Task: estimate the HSE06-D3(BJ)//r2SCAN+rVV10 result for the reaction O-H* + Y(MeCp)3 → O-Y(MeCp)2* + MeCpH (Y(MeCp)3 = tris(methylcyclopentadienyl)yttrium) on amorphous HfO2 with 6.7 OH per nm² (1.19 nm² cell) (remark: not checked against measurements; one patch of a glass that a learned potential made; the gaseous product is hardly bound there).
Answer: E(adsorbed products) − E(separated reactants) -1.44 eV

Task: estimate the r2SCAN+rVV10 result for the reaction Ru(cymene)(chd·H)* + H2 → RuH(cymene)(chd·H)* + H* (with that H on an atom that held the fragment) on amorphous SiO2 with 4.1 OH per nm², carrying the product of O-H* + Ru(cymene)(chd) → O-Ru(cymene)(chd·H)* (1.45 nm² cell) (remark: not checked against measurements; a product has no bond to the surface, and might desorb; one patch of a glass that a learned potential made; other bonds change too; the precursor's own reaction is doubtful; the slab has a lower form).
Answer: E(adsorbed products) − E(separated reactants) -0.61 eV